YNiBC (P4/nmm): theory against experiment

Superconducting temperature. Calculations give 0 K with DFT-r2SCAN. Measurements give 0.7 K.

Band gap. Calculations give 0.00 eV with r2SCAN+rVV10, 0.00 eV with DFT (LDA), 0.00 eV with DFT-PBE, 0.00 eV with DFT-PBEsol and 0.00 eV with DFT-r2SCAN. Experiment gives 0 eV (a metal, no gap).